Q: What does r2SCAN+D4, at 0 K, by one route give for rhombohedral Bi$_2$Ge$_4$Se$_7$ (space group R$\bar{3}$m)?
A: The spontaneous polarization is 0 μC/cm².

Task: estimate the r2SCAN, at 0 K, by one route result for Sr2PbTi4SnO12 (space group Pmm2).
Answer: spontaneous polarization 117.1 μC/cm²